First-principles data

## Ga-Zn-O in the amorphous phase (Ga:Zn at. ratio 5:1), O atom (bonded to 3 Ga and 1 Zn; to 2 Ga and 1 Zn without the defect; 2.07 Å from the defect) at an O vacancy (charge +2; the missing O was bonded to 3 Ga; nearest metals Ga at 2.0 Å, Ga at 2.1 Å, Ga at 2.7 Å, Ga at 2.9 Å and Ga at 3.3 Å)
r²SCAN results
remark: such values missed their lab check; a learned potential made the glass; includes a lasting rearrangement of the glass
quadrupole coupling C_Q of ¹⁷O: 5.01 MHz
field-gradient asymmetry η: 0.57

## a-In–Ga–Zn–O with cation ratio In:Ga:Zn = 3:2:1, O atom (bonded to 3 In and 1 Ga at 1.85 to 2.41 Å), defect-free, quenched sample 4
LAK on r2SCAN geometries results
remark: such values missed their lab check; a learned potential made the glass
quadrupole coupling C_Q of ¹⁷O: 2.38 MHz